Computed values

Compound  Symmetry  Case  Theory  Remark  Result
TiN(100) with each replaced N exchanged for 3 F, 2.8 per nm², starting from the bare surface  -  recoil ejection of TiF4 from the surface, TiF<sub>4</sub> kicked as a unit along the outward surface normal, shared ligands included, bound by 1 Ti-N and 4 F-Ti bonds, Ti 0.20 Å below the topmost atom, 0.71 nm² supercell, T = 0 K  PBEsol on r²SCAN geometries  not checked against measurements  frozen-fragment dissociation energy for loss of neutral TiF<sub>4</sub> 7.85 eV
iridium(111) carrying a quarter monolayer of oxygen in fcc hollows, (2×2)  -  band of the bend of OH bonded to two Ir (mixed with the bend of CH bonded to two C and Ru; the higher in wavenumber of 2 such; one mode per cell) at the reacting site after the step RuCp2 → C10H9Ru* + H* (RuCp2 dissociates at a C-H bond of a ring), 1.0 nm² per periodic cell  rev-vdW-DF2  such values missed their lab check in r2SCAN+rVV10; the product may have lower forms  harmonic vibrational frequency 850 cm⁻¹
polar orthorhombic HfO<sub>2</sub>  Pca2<sub>1</sub>, #29  nearest-neighbor Si<sub>Hf</sub>–F<sub>O</sub> pair, charge +1, at a 3-fold site of O, C1 symmetry, local vibrational mode: the highest of 3  r2SCAN meta-GGA  its lab check passed, but had no case like this  isotopic shift Δν in the harmonic approximation (³⁰Si relative to ²⁸Si at the Si atom of the defect) -14.4 cm⁻¹; ¹⁶O → ¹⁸O isotope shift of the harmonic frequency for an O atom 1.62 Å from the defect Si atom -17.6 cm⁻¹
Rh  Fm-3m, #225  kink in the {100}-microfaceted close-packed step (A step) on the (111) surface, vicinal (15 13 23), no reconstruction, kink-kink distance 12.0 Å, terrace width 8.7 Å, mean for Rh atoms with CN = 9 (r<sub>cut</sub> = 3.20 Å)  DFT (PBEsol)  -  atomic shift from the bulk-truncated position perpendicular to the vicinal plane (positive toward the vacuum) -0.07 Å; average change from bulk in the lengths of bonds to neighboring atoms -0.9 %; centroid of the occupied d-projected DOS with respect to E<sub>F</sub> -2.61 eV
Sb adatom on single-layer 1T-PtSe<sub>2</sub>  -  -  r²SCAN+rVV10  may depend on the cell and k-mesh  shortest adatom–Se bond length at the saddle point of the hop with the lowest activation energy 2.57 Å; z<sub>TS</sub> − z<sub>top</sub>(clean) for the lowest-barrier hop 1.75 Å; net Bader charge at the saddle point of the lowest-energy hopping path 0.51 e; magnitude of the adatom's Hirshfeld magnetic moment (spin only) at the easiest hop's transition state 0.00 μB
a-In–Ga–Zn–O with cation ratio In:Ga:Zn = 10:1:1  -  In atom (bonded to 6 O; 3.53 Å from the defect) at an O vacancy holding two H (charge 0; as two H on metals; the missing O was bonded to 2 Ga and 1 Zn; nearest metals Ga at 1.6 Å, Ga at 2.1 Å, Zn at 2.1 Å, Ga at 3.2 Å and In at 3.5 Å)  r2SCAN meta-GGA  not checked against measurements; a learned potential made the glass; includes a lasting rearrangement of the glass; with the core hole its sign may differ  initial-state indium 1s core-electron binding energy minus its mean value in the film without defects 0.16 eV; initial-state In 1s core-level binding energy shift relative to the same atom in the defect-free structure 0.40 eV
amorphous InZnO_x (In/Zn = 2/1)  -  Zn atom (bonded to 4 O; 2.28 Å from the defect) at an O vacancy with one H 2.7 Å away (charge -1; as H on metal; the missing O was bonded to 3 In and 1 Zn; the metals nearest to the vacant site are In at 1.5 Å, In at 2.1 Å, Zn at 2.2 Å, In at 2.4 Å and In at 3.7 Å)  HSE06 on r²SCAN geometries  such values missed their lab check; a learned potential made the glass; it may ionize in a larger cell; metals trap two of the electrons, and in HSE06 such forms are almost never as stable as charge +1; the sign means little, as η is near 1  nuclear quadrupole coupling constant C_Q of ⁶⁷Zn -13.9 MHz
cubic GaSb  -  nearest-neighbor Ga<sub>Sb</sub>–Be<sub>Ga</sub> pair, charge -1, C3v symmetry, local vibrational mode: the highest of 2 found about its light atoms, 2-fold degenerate  HSE06 at r²SCAN's lattice  -  harmonic vibrational frequency (64-site supercell, single k-point) 510 cm⁻¹
reaction Ru(Me-amd)2(CO)2* → Ru(CH3NC(CH3)NCH2)(Me-amd)(CO)2* + H* on Ru(10-15) precovered with 5.9 CH3 per nm²  -  1.69 nm² cell, Me-amd: N,N'-dimethylacetamidinate  RPBE//rev-vdW-DF2  the layer rearranges into a higher form than its reference, and a lower one may exist; the search may have missed a lower arrangement of the layer  saddle-point energy with respect to the gaseous reactant 4.34 eV; transition-state destabilisation relative to the clean surface, both energies referenced to the gas (positive = less stable) 5.30 eV
O vacancy near the SiO<sub>2</sub>/strained-Si<sub>0.75</sub>Ge<sub>0.25</sub>(001) interface, strain set by Si  -  2.0 Å into the amorphous SiO2 from interface 1, total charge 0, reaction: Si-Si + NH3 → Si-NH2 + H-Si  HISS  one path at one site in one model; an end point may not be fully relaxed; more than one step, with one saddle converged; the path dips below its end; not checked against measurements  E<sub>TS</sub> − E<sub>FS</sub> 1.08 eV
SiC  P6<sub>3</sub>mc, #186  N_Si at the Si core of the vacancy-type Frank partial dislocation, 4H polytype, b = 1/4[0001], ξ along ⟨11-20⟩, faulted (0001) plane, lowest-energy core among those searched, 12.3 Å line length per defect  HSE06 on r²SCAN geometries  the same calculation in r2SCAN missed its lab check in Si; the core shifts or is rebuilt, so it depends on the defects' spacing  defect–dislocation interaction energy, attraction counted as positive, Fermi energy 0.59 eV above the valence band edge 5.55 eV; defect–dislocation interaction energy, attraction counted as positive, Fermi energy 2.27 eV above the valence band edge 5.62 eV
Bi<sub>2</sub>O<sub>2</sub>Se  I4/mmm, #139  anti-ThCr2Si2-type structure  r2SCAN meta-GGA  -  QTAIM atomic charge of Bi surrounded by 4 O 1.76 e; Bader net atomic charge on O with 4 Bi and 4 O nearest neighbours -1.24 e; Bader charge of Se (on the site beside 8 Bi and 8 O and 4 Se) -1.05 e
bare Ni(111)  -  ordered monolayer of the alcohol C10H5F17O (R-OH → RO* + ½ H2, R = 1H,1H,2H,2H-perfluorodecyl), 2.4 molecules per nm², 1 per cell  optB88-vdW on rev-vdW-DF2 geometries  not checked against measurements; noisy by about 0.05 eV  work function Φ of the uncoated substrate 5.39 eV
wurtzite AlN  -  P<sub>Al</sub> center, net magnetization 0 μB (q = 0), 1 μB (q = -1)  DD-r²SCAN + one-dimensional multiphonon theory with HSE06 coupling  one charge is never the lowest (negative U); the carrier changes its orbital on the way; from an extrapolated curve; such values missed their lab check badly, and real capture can be far faster  direct multiphonon-emission cross section for conduction-band electron capture at room temperature, q = 0 3e-15 cm²
m-ZrO<sub>2</sub>  -  nearest-neighbor F<sub>i</sub>–Cl<sub>O</sub> pair, charge -1, spin 1/2, on the O site with 3 Zr at a mean 2.09 Å, about C1 symmetry, nucleus: Zr with 6 O at 2.12 to 2.30 Å and 1 Cl at 2.48 Å, with the most spin  DD-PBE0 on HSE06 geometries  not checked against measurements  ⁹¹Zr quadrupole coupling constant C<sub>Q</sub> -27.4 MHz
Ge(110), with one H on each top Ge atom  -  etch step (*Ge)(*GeH)2GeCl + HF(g) → (*Ge)(*GeH)GeClF + *GeH2 (HF breaking the Ge-Ge chain bond), 1.36 nm² cell  HSE06-D3(BJ)//r²SCAN+rVV10  its k-points omit Γ, so the gap may be too wide  calculated energy gap E<sub>g</sub> of the thin slab with its surface states prior to the reaction 2.47 eV; highest occupied orbital energy of the initial slab on the absolute vacuum scale -5.37 eV; vacuum-aligned LUMO level of the starting slab -2.90 eV; calculated electronic band gap of the thin slab in the transition structure, with surface states included 1.85 eV; calculated E<sub>g</sub> of the thin slab with adsorbed products, surface states included 2.29 eV
Al7BN8  Cm  Ce on Al's site, an ordered alloy, on the 4b site with 4 N neighbours at a mean 1.90 Å  DD-RSH-CAM  less sure for a partly filled d or f shell; a charge may not be stable; not checked against measurements  (0/−) defect level above the top of the valence band 4.98 eV; (0/−) defect level below the bottom of the conduction band 0.92 eV
O vacancy with 2 neighboring O replaced by 2 N, near the a-La<sub>2</sub>O<sub>3</sub>/a-SiO<sub>2</sub> interface  -  1.8 Å from interface 1 on the amorphous La<sub>2</sub>O<sub>3</sub> side  r2SCAN meta-GGA  one site in one model; one charge is only metastable; the glass itself may hold the carrier; a lower electronic state wasn't relaxed; the defect moves or rebonds away from this site; includes a wider rearrangement of the stack; the same calculation in HSE06 missed its lab check  thermodynamic charge-state transition energy (0/-2) measured from the valence band top of amorphous La<sub>2</sub>O<sub>3</sub> 3.77 eV
amorphous Ga-Zn oxide (Ga:Zn = 5:1)  -  Ga atom (with a share of the trapped electrons; neighbours O at 1.85, 1.98 and 1.98 Å; nearest metal Ga at 2.53 Å; 1.54 Å from the defect) at an O vacancy with one H 2.0 Å away (charge -1; as H on metal; the missing O was bonded to 3 Ga; the metals nearest to the vacant site are Ga at 1.2 Å, Ga at 1.5 Å, Ga at 2.9 Å, Ga at 3.3 Å and Ga at 3.5 Å)  r²SCAN ΔSCF  not checked against measurements; a learned potential made the glass; metals trap two of the electrons; includes a lasting rearrangement of the glass; without the cell's charged background, about 0.2 eV higher per unit of positive charge  Ga 2p chemical shift in binding energy, referenced to the average of all Ga sites in the defect-free film -0.26 eV
CoSi<sub>2</sub>  Fm-3m, #225  one extra B atom, Co-site kick-out, with the displaced Co kept in the cell  LAK + defect scattering theory  not checked against measurements; less reliable, as a host atom has left its site; probably only metastable against splitting into two defects  specific residual resistivity (dilute limit) 17.2 μΩ cm per at.%
gaseous Ru(allyl)I(CO)2  -  name: (allyl)dicarbonyliodoruthenium  binary-encounter-Bethe (BEB) theory on G0W0 levels//ωB97X-D3(BJ)  not checked against measurements  Maxwellian-averaged ionization rate coefficient at an electron temperature of 2 eV 1.4e-15 m³/s; Maxwellian-averaged ionization rate coefficient at an electron temperature of 3 eV 8.6e-15 m³/s; Maxwellian-averaged ionization rate coefficient at an electron temperature of 5 eV 4.5e-14 m³/s; Maxwellian-averaged ionization rate coefficient at an electron temperature of 10 eV 2e-13 m³/s
amorphous GaZnO_x (Ga/Zn = 1/2)  -  O atom (bonded to 4 Zn; 3.17 Å from the defect) at interstitial H (charge -1; as a hydroxyl; nearest metals Zn at 2.5 Å, Ga at 2.5 Å, Zn at 2.6 Å, Zn at 2.7 Å and Zn at 3.0 Å)  r2SCAN meta-GGA  such values missed their lab check; a learned potential made the glass; metals trap two of the electrons, and in HSE06 such forms are almost never as stable as charge +1; includes a lasting rearrangement of the glass  ¹⁷O NMR quadrupolar coupling parameter C_Q 1.91 MHz; electric field gradient asymmetry parameter 0.39
wurtzite Zn0.67Mg0.33O with Sr on 16.7% of the cation sites  -  stress-free, one quasi-random Zn24Mg16Sr8O48 cell  DFT (PBEsol)  not checked against measurements  thickness coupling coefficient kt² 13.9 %
wurtzite GaN  -  nearest-neighbor Ca<sub>Ga</sub>–B<sub>Ga</sub> pair, charge -1, Cs symmetry, local vibrational mode: the 4th highest of 8 found about its light atoms, mostly of atoms other than the defect's B  r2SCAN meta-GGA  the structure may be metastable in r2SCAN; may lie within the host's longitudinal optical band  harmonic wavenumber shift Δν for ¹⁵N-for-¹⁴N substitution at one nitrogen atom 1.46 Å from the defect's boron -6.1 cm⁻¹